DFT results

## VWSe₂S₂ in P6̄m2
r2SCAN+rVV10 results
3d orbital population per V atom (occupied states): 3.9
occupied V 3d band center relative to the valence band maximum: -2.35 eV
5d orbital population per W atom (occupied states): 4.9
occupied W 5d band center relative to the valence band maximum: -3.88 eV
4p orbital population per Se atom (occupied states): 4.3
occupied Se 4p band center relative to the valence band maximum: -3.25 eV

## BaPd₂Ge₂ in I4/mmm
DFT (r2SCAN) results
5p orbital population per Ba atom (occupied states): 6.0
occupied Ba 5p band centre relative to EF: -13.66 eV
4d orbital population per Pd atom (occupied states): 9.3
occupied Pd 4d band centre relative to EF: -3.54 eV
4s orbital population per Ge atom (occupied states): 1.6
occupied Ge 4s band centre relative to EF: -8.61 eV

## Sn5S2I6 in C2/m
r2SCAN+rVV10 results
5s orbital population per Sn atom (occupied states): 1.9
occupied Sn 5s band center relative to the valence band maximum: -5.55 eV
5p orbital population per Sn atom (occupied states): 1.7
3p orbital population per S atom (occupied states): 4.6
occupied S 3p band center relative to the valence band maximum: -3.10 eV
5p orbital population per I atom (occupied states): 5.2

## β-ditantalum hydride in C222
DFT (r2SCAN) results
5d orbital population per Ta atom (occupied states): 4.0
occupied Ta 5d band centre relative to EF: -1.96 eV
1s orbital population per H atom (occupied states): 1.1
occupied H 1s band centre relative to EF: -7.21 eV

## Sr₂Sn(Se₄)(OH)₆·6H₂O in P1̄
r2SCAN+rVV10 results
1s orbital population per H atom (occupied states): 0.4
occupied H 1s band center relative to the valence band maximum: -8.03 eV
4p orbital population per Se atom (occupied states): 4.2
occupied Se 4p band center relative to the valence band maximum: -2.62 eV

## Cs₃RbAu₂Bi₂ in Pm
r2SCAN+rVV10 results
5p orbital population per Cs atom (occupied states): 6.0
occupied Cs 5p band center relative to the valence band maximum: -9.83 eV
4p orbital population per Rb atom (occupied states): 6.0
occupied Rb 4p band center relative to the valence band maximum: -12.39 eV
5d orbital population per Au atom (occupied states): 9.8
occupied Au 5d band center relative to the valence band maximum: -3.70 eV

## TlBr₂ in I4₁/a
r2SCAN+rVV10 results
6s orbital population per Tl atom (occupied states): 1.6
occupied Tl 6s band center relative to the valence band maximum: -4.09 eV
6p orbital population per Tl atom (occupied states): 1.1
4p orbital population per Br atom (occupied states): 5.3
occupied Br 4p band center relative to the valence band maximum: -1.40 eV

## Ti4C2BiSb in P-6m2
DFT (r2SCAN) results
6p orbital population per Bi atom (occupied states): 3.5
occupied Bi 6p band centre relative to EF: -3.91 eV
5s orbital population per Sb atom (occupied states): 1.6
occupied Sb 5s band centre relative to EF: -10.02 eV
5p orbital population per Sb atom (occupied states): 3.6
occupied Sb 5p band centre relative to EF: -3.79 eV

## BaGdAgSeS₂ in Cmcm
r2SCAN+rVV10 results
4d orbital population per Ag atom (occupied states): 9.8
occupied Ag 4d band center relative to the valence band maximum: -3.91 eV
5p orbital population per Ba atom (occupied states): 6.0
occupied Ba 5p band center relative to the valence band maximum: -12.67 eV
5d orbital population per Gd atom (occupied states): 1.9
4f orbital population per Gd atom (occupied states): 7.1

## YAcGeO₅ in C2/c
DFT (r2SCAN) results
4d orbital population per Y atom (occupied states): 1.2
occupied Y 4d band center relative to the valence band maximum: -2.25 eV
6d orbital population per Ac atom (occupied states): 1.0
occupied Ac 6d band center relative to the valence band maximum: -2.42 eV
5f orbital population per Ac atom (occupied states): 0.4
occupied Ac 5f band center relative to the valence band maximum: -1.84 eV

## Sr₃Al₂Sb₄ in C2/m
r2SCAN+rVV10 results
3p orbital population per Al atom (occupied states): 1.9
5s orbital population per Sb atom (occupied states): 1.6
occupied Sb 5s band centre relative to EF: -9.26 eV
5p orbital population per Sb atom (occupied states): 4.3
occupied Sb 5p band centre relative to EF: -2.47 eV

## CaYCr₂O₈ in F222
r2SCAN+U results
4d orbital population per Y atom (occupied states): 1.1
occupied Y 4d band center relative to the valence band maximum: -4.95 eV
3d orbital population per Cr atom (occupied states): 3.9
occupied Cr 3d band center relative to the valence band maximum: -5.80 eV
2p orbital population per O atom (occupied states): 4.8
occupied O 2p band center relative to the valence band maximum: -4.42 eV